Simulation summary

| crystal | system | method | closest C···W contact, C of the molecule to W of the surface [Å] | height of the precursor's Hf relative to the undisturbed layer's topmost non-H atom [Å] | net Bader charge on the adsorbed molecule [e] |
|---|---|---|---|---|---|
| bare W(110) | (cyclopentadienyl)tris(dimethylamido)hafnium adsorbed on a full inhibitor layer of benzenethiol (bound by PhSH → C6H5* + S* + ½ H2; 2.0 per nm²), less one molecule per cell,, 1.48 nm² cell | r2SCAN+rVV10 | 2.11 | 1.9 | -1.11 |